C₁₂H₈FeMoN₂O₄ (space group P2₁/m); r2SCAN+rVV10; electron mass (along b) 7.6 m_e; electron mass (along c) 9.6 m_e; electron mass (normal to the bc plane) 22 m_e